Simulation summary

| Crystal | Space group | Method | Result |
|---|---|---|---|
| brownmillerite Ca₂FeAlO₅ | - | r2SCAN+U | vibrational free energy F_vib at T = 50 K 67 meV atom⁻¹; vibrational free energy F_vib at T = 100 K 66 meV atom⁻¹; vibrational free energy F_vib at T = 200 K 58 meV atom⁻¹; vibrational free energy F_vib at T = 298 K 42 meV atom⁻¹; vibrational free energy F_vib at T = 600 K -42 meV atom⁻¹; vibrational free energy F_vib at T = 1000 K -209 meV atom⁻¹ |
| monoclinic Ca₂HfSnN₄ | No. 10 | DFT (r2SCAN) | wavenumber of the highest-lying longitudinal polar phonon 619 1/cm |